DFT results

r2SCAN, at 0 K, by one route predicts that tetragonal DyBiOS2 in P4/nmm, #129 has a spontaneous polarization of 0.0 μC cm⁻². r2SCAN+rVV10 predicts that rhombohedral La2Ru2I in R-3m, #166 has a volume per atom of 28.5 A^3/atom. r2SCAN meta-GGA gives SrMg4Sb in Cmcm a phonon-limited resistivity at 300 K along the most conductive direction (r2SCAN) of 12.80 μΩ·cm, a ρ_max/ρ_min over crystal directions in r2SCAN of 10.34, a Ziman resistivity ρe-ph at T = 77 K (r²SCAN) of 2.91 μΩ·cm, a temperature coefficient of the phonon-limited resistivity at 300 K in r2SCAN of 0.363 % per K, a Drude mean free time of electrons at 300 K from the r2SCAN functional of 14.9 fs and a r2SCAN plasma frequency of 4.23 eV. G0W0@r2SCAN, before the exciton predicts that cubic CsBeVO4 in F-43m, #216 has a calculated G0W0 band gap without excitonic effects of 5.96 eV. the learned potential PET-MAD, at its own relaxed structure and not DFT's predicts that tetragonal CsCu6Ge2 in P4/mmm, #123 has a volume V after geometry optimisation with a machine-learned force field of 18.82 A^3/atom, a MLIP formation energy (MLIP-relaxed structures) of 0.050 eV/atom and an energy relative to competing phases from a machine-learning potential at its own optimized geometries of 131 meV per atom. r2SCAN meta-GGA predicts that cubic YRh3C in Pm-3m, #221 has a density of 9.51 g/cm3, a cohesive energy Ec of 6.16 eV/atom and a D(EF) of 0.09 per eV per atom. r2SCAN meta-GGA predicts that CsRb2AlF6 in F-43m has a calculated band gap of 7.41 eV. r2SCAN+rVV10 gives Ag3TeI in Pc a volume per atom of 26.2 A^3/atom. HSE06 hybrid DFT gives demicheleite-(I) (BiSI) a calculated band gap of 2.47 eV. In the lab, it shows an optical gap of 1.58 eV (light polarised E perpendicular to c). r2SCAN+rVV10 gives Pd2HgP2S2 in P21/c a density of 6.14 g/cm3, a formation energy ΔEcp relative to the most competing phases of 82 meV per atom and a cohesive energy Ec of 3.62 eV/atom. r2SCAN meta-GGA gives rhombohedral CsGeCl3 an optical permittivity ε_opt of 3.53, a min. optical phonon freq. (Γ point) of 39 cm-1, an ω_max(Γ) with LO–TO splitting of 298 cm-1 and an average polar-mode frequency ⟨ω⟩ of 50 cm-1. r2SCAN+rVV10 predicts that rhombohedral Tl2In2Te3 in R-3m, #166 (NSP calculation) has a volume per atom of 35.8 A^3/atom. r2SCAN+rVV10 gives monoclinic KVMoO6 in Cm, #8 (remark: without LO-TO splitting) a highest-frequency Γ mode without LO–TO splitting of 995 cm-1. r2SCAN meta-GGA gives CsBF4 in P4/nbm a total magnetic moment per atom of 0.00 μ_B/atom. GGA-PBEsol predicts that tetragonal BaHg2Pb2 in I4/mmm, #139 has a volume per atom of 30.6 A^3/atom. GGA-PBEsol predicts that orthorhombic LaPdCd2 in Cmcm, #63 has a phonon-limited TCR at 300 K of 0.34 % per K. r2SCAN meta-GGA predicts that monoclinic BiScO4 in P2/c, #13 has a total magnetic moment per atom of 0.00 μ_B/atom. vdW-DF-cx gives orthorhombic ErSeI in Pmmn, #59 a density of 6.15 g/cm3 and a formation energy ΔEcp relative to the most competing phases of 6 meV per atom. HSE06 hybrid DFT gives cubic Ir3Sn7 in Im-3m, #229 a calculated band gap of 0.00 eV. r2SCAN meta-GGA gives cubic MgNi2Ga in Fm-3m, #225 a volume per atom of 12.5 A^3/atom. r2SCAN+rVV10 predicts that orthorhombic KMn2SbSe in Cmcm, #63 has a highest hole effective mass in any crystal direction of 3.97 m0, a splitting between the top two valence bands at the VBM of 0.09 eV, a smallest splitting between the lowest and next conduction bands near the conduction band minimum of 0.02 eV and a smallest energy separation to the next band among states near the valence band maximum of 0.00 eV. PET-OMAD, anharmonic (SCPH) (on a structure that the potential relaxed and DFT didn't) predicts that hexagonal CsGeI3 in P63/mmc, #194 (temperature: 300) has a lowest static phonon frequency in the supercell at 300 K (SCPH, machine-learned potential) of 4 cm-1, a SCPH static frequency of the lowest cell-doubling phonon at 300 K with an MLIP of 4 cm-1, a lattice anharmonicity σ from SCPH calculations at 300 K with a machine-learned force field of 0.43 and a F_vib(300 K, SCPH, MLIP) of -105.7 meV per atom. HSE06 hybrid DFT predicts that AuPO4 in C2/c has a calculated band gap of 3.53 eV. r2SCAN+rVV10, from the Fermi surface gives orthorhombic Ca4NiN3 in Amm2, #38 a mean plasma frequency of 2.63 eV. phonons alone in r2SCAN, at 300 K gives hexagonal Li2PdPt in P-6m2, #187 an electron MFP at 300 K from r²SCAN of 30.2 nm. GGA-PBEsol gives tetragonal Li4Zn3Ge in P-4m2, #115 (wavelength: 633, thickness: 10) a plasma energy (minimum over polarisation directions) of 5.54 eV, a ratio of the second-largest to the largest principal plasma energy of 1, a reflectance R at λ = 633 nm of 42 %, a LSPR quality factor −ε′/ε″ (λ = 633 nm) of 0.09, a CIE L* of 69 and a colour coordinate a* of 4. r2SCAN meta-GGA gives tetragonal NiAuZn in P4mm, #99 a resistivity ρ at 300 K of 7.7 μΩ·cm. vdW-DF3-opt2 predicts that trigonal AgHg2NbF6 in P-31m, #162 has a density of 7.34 g/cm3, a formation energy ΔEcp relative to the most competing phases of 9 meV per atom and a D(EF) of 0.08 per eV per atom. r2SCAN meta-GGA gives trigonal In2S3 in P-3m1, #164 a splitting between the top two valence bands at the VBM of 0.48 eV, a smallest splitting between the lowest and next conduction bands near the conduction band minimum of 0.74 eV, a smallest energy separation to the next band among states near the valence band maximum of 0.00 eV and a r2SCAN hole effective mass averaged in the layer plane of 2.41 m0. r2SCAN meta-GGA predicts that YCo2Ge2 in I4/mmm has a largest local moment of 0.92 μ_B, a saturation magnetization of 0.00 T, a magnitude of the spin polarization at the Fermi level of 0.0 % and a min(E_non-FM) − EFM of -30 meV per magnetic atom. r2SCAN meta-GGA predicts that K2Zn(N3)4 in P-4 has a calculated band gap of 4.37 eV. GGA-PBEsol gives monoclinic CaTaO3(OH) in P21, #4 a ΔEf of -2.67 eV/atom.